DFT results

[rev-vdW-DF2] ZrF₄* + H* → ZrF₃* + HF* on Al-terminated D0₂₃-ZrAl₃(110): Zr–F distance in the transition state, breaking bond = 3.74 Å, transition-state F–H distance for the bond being formed = 1.12 Å, magnitude of the imaginary vibrational wavenumber at the saddle point, slab kept rigid = 701 cm^-1, Q_ads^TS (Bader, net) = -1.19 e, ZPE correction to Ea,fwd = -0.06 eV